compound & space group & case & theory & remark & energy of formation [eV] \\
\hline
Mg4Pt5Cu & P4/mmm & neutral Mg vacancy (site 1 of 2), 40-atom cell, from the pure elements & SOGGA & doubtful: it includes the strain energy of another functional's geometry & 3.12 \\
Y$_4$AsSe$_3$ & #221 & neutral yttrium self-interstitial, 32-atom cell, from the pure elements & rMS-RPBEl & doubtful: it includes the strain energy of another functional's geometry & 6.07 \\
HfTi$_4$C$_2$N$_3$ & #12 & neutral nitrogen-on-carbon antisite, 30-atom cell, from the pure elements & HSE06 & doubtful: it includes the strain energy of another functional's geometry & -1.34 \\
BaCu$_2$Al$_3$ & #63 & neutral missing barium atom, 24-atom cell, from the pure elements & PBEsol & - & 2.36 \\
Y$_3$Fe$_2$Ge$_7$ & #10 & neutral missing iron atom, 24-atom cell, from the pure elements & r²SCAN & - & 0.31 \\
NbWMo2Se8 & Imm2 & neutral Se vacancy (site 4 of 4), 24-atom cell, from the pure elements & r2SCAN+rVV10 & doubtful: the cells may differ in a second way, such as a distortion that only some of them made, so their differences needn't come from the stated change & 3.00 \\
SnGe14Si & R3m & neutral Cu interstitial, 48-atom cell, from the pure elements & optPBE-vdW & doubtful: it includes the strain energy of another functional's geometry & 1.85 \\
MgIr$_2$O$_6$ & #136 & neutral missing iridium atom, 36-atom cell, from the pure elements & r²SCAN & doubtful & 6.08 \\
Pd$_{14}$SnSb & #123 & neutral tin-on-palladium antisite (site 4 of 5), 32-atom cell, from the pure elements & SOGGA11 & - & -2.20 \\
Zr$_2$Ti$_2$GeSi & #99 & neutral argon at an interstitial site, 24-atom cell, from the pure elements & PBEsol & - & 6.89 \\
InGa$_3$P$_2$As$_2$ & #38 & neutral lithium at an interstitial site, 32-atom cell, from the pure elements & PBEsol & - & 0.17 \\
Sc6BSe5 & C2/m & neutral Se vacancy (site 3 of 3), 36-atom cell, from the pure elements & r2SCAN+D3(BJ)-ATM & - & 4.56 \\